Computed values

1. Ag2Ru2O7 in Imma, no. 74: DFT-r2SCAN (remark: the magnetic order is undecided) maximum on-site magnetic moment 0.96 Bohr magnetons, magnetisation μ0M 0.11 T, unsigned degree of spin polarisation at EF 13 %
2. Ti3WN6 in Ia-3, no. 206: DFT-r2SCAN volume per atom 11 Å³ per atom
3. RhZnP in Pnma, no. 62, (111) face: DFT-r2SCAN surface energy σ 0.8 J/m²
4. LuNi3Rh3As4 in P-6m2: DFT-r2SCAN total magnetic moment per atom 0.0 μ_B/atom
5. Ta2WC3 in R-3m: DFT-r2SCAN volume per atom 11 Å³ per atom
6. Co2Rh in Cmcm, no. 63: DFT-r2SCAN volume per atom 12 Å³ per atom
7. ZnZrN2 in R-3m, no. 166: DFT-HSE06 computed band gap Eg 2.4 eV
8. FePd2 in P6_3/mmc, no. 194: DFT-r2SCAN E_f -0.1 eV atom⁻¹
9. Mg2VRh4Al in Fd-3m, no. 227: DFT-PBEsol total magnetic moment per atom 0.0 μ_B/atom
10. Lu3CuO6 in P-1, no. 2: r2SCAN+U ρ 9.32 g cm⁻³, formation energy with respect to competing phases 34 meV/atom
11. trirubidium phosphate in Pmmn, no. 59: DFT-r2SCAN total magnetic moment per atom 0.0 μ_B/atom
12. Mg5Bi2Te2 in P4_2/nmc, no. 137: DFT-HSE06 computed direct gap Eg^dir 1.23 eV, computed electronic band gap Eg with SOC included 0.85 eV
13. Pt8Ga in I4/mmm, no. 139, neutral V(Pt) defect, platinum chemical potential at its upper limit: DFT-r2SCAN ΔEf 0.5 eV
14. Ru2VGe in Fm-3m, no. 225: DFT-r2SCAN E_f -0.4 eV atom⁻¹
15. Al4AsP3 in P63mc: DFT-HSE06 computed direct gap Eg^dir 2.45 eV
16. K3Sc7Zr3Se15 in Cm, (20-3) surface: DFT-PBEsol surface energy σ 0.4 J/m²